r2SCAN run on BaRh₂GaAs in I4mm finished: quadrupole coupling size (As) = 1.98 MHz, highest NQR line (As) = 0.988 MHz
HSE06 run on RbBeTiS₃ in Cmcm finished: sizes of the largest moments within atomic spheres (Ti) = 0.82 μB
r2SCAN run on La₃Cu₄Ga₇ in C2/m finished: unscreened plasma energy of free electrons = 2.99 eV, least unscreened plasma energy over polarisations = 2.58 eV, lowest plasmon = 13.53 eV, plasmonic quality −ε1/ε2 at 633 nm = 0.20, sunlight absorbed by an opaque piece = 39 %, daylight through a 10 nm film = 21 %
r2SCAN shifted to the HSE06 gap run on monoclinic Ho₂O₃ finished: refractive index at 589 nm (at 10° from a) = 1.95, refractive index at 589 nm (at 20° from c) = 1.99, refractive index at 589 nm (along b) = 2.00; vs experimental value: refractive index = 2.03 (B-type, at 589 nm, only one index listed)